Simulation summary

rMS-RPBEl run on rhombohedral Mg4NiAu2 intermetallic [R-3m, rhombohedral], (10-10) facet, 6.4 Å film finished: DOS within ~0.2 eV of E_F = 0.444 states/eV per atom
optPBE-vdW run on monoclinic V4CoRh5Pt2 intermetallic [C2/m, monoclinic] finished: theoretical band gap E_g = 0.0 eV
PBEsol+DMFT run on monoclinic HfVS2Te2 [P2/m, monoclinic], Te-site As, 1 in 8 finished: maximum PM-phase persistent d-shell moment = 1.383 μ_B, maximum short-time (τ = 0) d-shell moment = 2.152 μ_B
r²SCAN+SOC run on SrAgIn2 [Cmcm], neutral Ag vacancy, 32-atom cell, from the pure elements (remark: doubtful: it includes the strain energy of another functional's geometry) finished: formation energy = 0.9 eV